solid V(C9H18N)4 (C9H18N has SMILES CC(C)(C)C(=[N-])C(C)(C)C), molecular crystal, space group Pnna, 4 formula units per primitive cell
functional: r²SCAN-D4//rev-vdW-DF2
remark: the same calculation in rev-vdW-DF2 missed its lab check on differences between like compounds
static sublimation energy (no vibrations): 146.0 kJ/mol
sublimation enthalpy at 298 K (estimated as the static energy minus 2RT): 141.1 kJ/mol
D4 dispersion part of the static sublimation energy: 114.2 kJ/mol

the transition state of the gas-phase ligand exchange B(CH2CH3)(CH3)2 + Zn(C2H5)2 → B(CH2CH3)2(CH3) + Zn(C2H5)(CH3), singlet path, step 2 of 2
functional: ωB97X-D3(BJ)
B-C distance (bond that the reaction breaks): 2.18 Å
B-C Mayer bond order (bond that the reaction breaks): 0.36
Zn-C distance (bond that the reaction breaks): 2.53 Å
Zn-C Mayer bond order (bond that the reaction breaks): 0.09
B-C distance (bond that the reaction forms): 1.63 Å
B-C Mayer bond order (bond that the reaction forms): 1.03

reaction Ti(N(CH3)2)2Cl2* → Ti(N(CH3)2)2Cl* + Cl* on Al-terminated Al3Ti(110) precovered with 2.9 N(CH3)2 per nm², 1.4 nm² cell
functional: harmonic transition-state theory on rev-vdW-DF2
remark: this method missed its lab check on clean surfaces' barriers; the barrier may be too high, as the path starts above the reactants' lowest state; the program warned about an electronic state; the layer rearranges into a higher form than its reference, and a lower one may exist; may be too fast, as any rise to the separated fragments isn't counted
log10 of the reaction probability per collision from the gas (300 °C, if the layer doesn't block it): -10.0

SiH2(NHtBu)2 adsorbed on bare Ti(0001), coverage 0.64 per nm², intact
functional: vdW-DF2
remark: at best metastable, as a reacted form is lower in r2SCAN+rVV10
shortest bond from adsorbate Si to surface Ti: 2.58 Å

hydroxylated α-cristobalite SiO2(101) (single silanols, 4.9 OH/nm²), surface O atom (bonded to Si, and to In of the adsorbate; accepting an H bond from O; 0.4 Å below the adsorbate-free surface's top heavy atom) beside the adsorbed product of the step O-InEt2* + O3 → O-InEt(OOOEt)* (earlier: InEt3 binds at O-H and loses Et as C2H6), coverage 0.61 per nm²
functional: PBEsol ΔSCF on r²SCAN+rVV10 geometries
remark: its lab check passed, but had no case like this; the product may have lower forms
core-level O 1s binding energy (from the vacuum level of the adsorbate-free surface, calibrated to one measured line): 536.51 eV
core-level O 1s binding-energy shift (relative to the substrate's own line): -1.43 eV

NH2 on the GaN(10-10) surface, terminated by F on the outermost Ga and H on the outermost N, one per atom, coverage 1.01 per nm², intact
functional: rev-vdW-DF2//r²SCAN+rVV10
remark: not checked against measurements
adsorption energy (negative if bound): -0.55 eV

the aqueous cleavage of the Si-Ge bond of SiH2-Ge on an edge of a ten-atom cage cut from silicon and capped with H, as on a (100) face, with Si elsewhere (a cluster model of SiGe) by F⁻, 3 further explicit waters, etchant at 1 mol/L, associative path
functional: r²SCAN-D4/SMD//B3LYP-D4
remark: this method missed its lab check; the change with temperature is unreliable; ωB97M-V's barriers for Ge and SiGe are far above those from measured etch rates
log10 of the Eyring rate per bond in s⁻¹ (80 °C, 1 mol/L of etchant): -0.3

Si on C's site near the interface of nitrided SiO2 on 4H-SiC(11-20), 5.3 Å into the 4H-SiC from interface 2, at a site bonded to 4 Si
functional: HSE06 hybrid DFT
remark: one site in one model; this method missed its lab check
effective correlation energy U (charge +1): 0.47 eV

a regular Si-O bond near the interface of amorphous Al2O3 on amorphous SiO2, 0.4 Å into the amorphous Al2O3 from interface 1, total charge 0, reaction: Si-O + HF → Si-F + H-O
functional: r2SCAN meta-GGA
remark: one path at one site in one model; an end point may not be fully relaxed; only H's modes are counted, with one too many at the saddle; not checked against measurements
zero-point correction to the forward barrier (with hydrogen): 0.025 eV
zero-point correction to the forward barrier (with deuterium): 0.018 eV
zero-point correction to the reverse barrier (with hydrogen): 0.006 eV
zero-point correction to the reverse barrier (with deuterium): 0.004 eV
zero-point correction to the reaction energy (with hydrogen): 0.019 eV
zero-point correction to the reaction energy (with deuterium): 0.013 eV

β-Si3N4(0001) with surface densities of 6.0 nm⁻² for NH2 and 6.0 nm⁻² for NH, band of the wag of NH2 bonded to Hf and Si (the lower in wavenumber of 2 such; one mode per cell) at the reacting site after the step N-H* + N-Hf(NH2)3* → (N)2Hf(NH2)2* + NH3 (earlier: HfCl4 binds at N-H and loses Cl as HCl, then NH3 replaces the grafted group's Cl with NH2, releasing HCl (three times)), 1.5 nm² cell
functional: DFT (PBEsol)
remark: such values missed their lab check in r2SCAN+rVV10; the product may have lower forms; less sure, as it couples to atoms that were held
harmonic wavenumber: 716 cm-1

reaction SiN(C(CH3)(NCH(CH3)2))(CH(CH3)2)* → iPr-amd* + Si* on Ni/Si-terminated NiSi(010) (axes b < a < c), iPr-amd: N,N'-diisopropylacetamidinate
functional: harmonic transition-state theory on r²SCAN+rVV10//rev-vdW-DF2
remark: the same calculation in rev-vdW-DF2 missed its lab check on barriers; the surface itself rearranges
log10 of the forward rate constant in s⁻¹ (200 °C): 7.6
log10 of the forward rate constant in s⁻¹ (300 °C): 8.4
log10 of the forward rate constant in s⁻¹ (400 °C): 9.0
log10 of the backward rate constant in s⁻¹ (300 °C, per site at unit coverages): 5.3

(2×1) Si(100) with one hydrogen atom chemisorbed on each atom of the surface dimers, etch step (*O)(*Si)(*SiH)SiH + HCl(g) → (*O)(*SiH)SiHCl + *SiH (HCl breaking the Si-Si back bond; O inserted in one of its back bonds), 1.18 nm² cell
functional: transition-state theory on HSE06-D3(BJ)//r²SCAN+rVV10
remark: r2SCAN+rVV10 missed its lab check on barriers
log10 of the rate constant of crossing the barrier in s⁻¹ (from the adsorbed state, 25 °C): -16.8
log10 of the rate constant of crossing the barrier in s⁻¹ (from the adsorbed state, 250 °C): -4.4
log10 of the rate constant of crossing the barrier in s⁻¹ (from the adsorbed state, 600 °C): 2.2